Compound & Space group & Theory & Remark & Formation energy per atom [eV atom⁻¹] \\
\hline
tetragonal VNb$_2$CN$_2$ & I4/mmm & RPBE & doubtful: it includes the strain energy of another functional's geometry & -0.73 \\
tetragonal LaScInN$_3$ & I4mm & DFT (PBEsol) & - & -1.02 \\